Computed values

HSE06 predicts that the (010) surface of Ti₄CuSi₄ in #12 (5.4 Å thick film) has a workfunction of 3.99 eV.
PBEsol gives the (110) surface of FeRhCoGa in #216 (8.2 Å thick film) a workfunction of 4.84 eV.
vdW-DF-cx gives the (010) surface of Ir5Pt in Cmmm (5.8 Å film) a workfunction of 5.20 eV.
r2SCAN predicts that the (101) surface of Hf5Fe4Cu in P4/mmm (6.1 Å film) has a workfunction of 3.91 eV.
r2SCAN+rVV10 gives the (010) surface of Ni₂AlP in #14 (5.4 Å thick film) a workfunction of 4.96 eV.
PBEsol gives the (112̄0) surface of MgLaNi₂Si₂ in #164 (6.1 Å thick film) a workfunction of 3.99 eV.
HSE06 predicts that the (100) surface of SrCa₂Pd₂ in #127 (15.8 Å thick film) has a workfunction of 2.90 eV.
PBEsol predicts that the (100) surface of Zr4N5 in I4/m (10.8 Å film) has a workfunction of 2.53 eV.
v2-sregTM gives the (001) surface of Ta2Al in I41/amd (6.5 Å film) a workfunction of 4.60 eV.
PBEsol predicts that the (101̄0) surface of Ti₆Bi₂P in #189 (6.3 Å thick film) has a workfunction of 3.96 eV.
r2SCAN predicts that the (100) surface of Sc3Mo4 in I4/mmm (7.9 Å film) has a workfunction of 3.46 eV.
WC gives the (010) surface of MgIn₂ in #8 (8.4 Å thick film) a workfunction of 3.38 eV.
SOGGA gives the (001) surface of rock-salt ScAs in #225 (13.5 Å thick film) a workfunction of 4.31 eV.
r2SCAN gives the As_Se defect (site 2 of 6) in a sheet of ScBi₂SbSe₆ (on 1 of 24 sublattice sites) (remark: doubtful) a workfunction of 5.97 eV.
PBEsol gives the (100) surface of V₂Co₂Au in #127 (6.8 Å thick film) (remark: doubtful: the cells may be in different spin or electronic states, so their differences needn't come from the stated change) a workfunction of 4.27 eV.
BEEF-vdW predicts that the (110) surface of TiRuFeAl in #216 (8.4 Å thick film) has a workfunction of 4.74 eV.